DFT results

| Crystal | Symmetry | Method | Remark | Mean electron mass [m_e] |
|---|---|---|---|---|
| VTi2HfO8 | Cm, #8 | PBE | doubtful | 5.79 |
| WTiLi2O6 | P4/m, #83 | revPBE | - | 0.49 |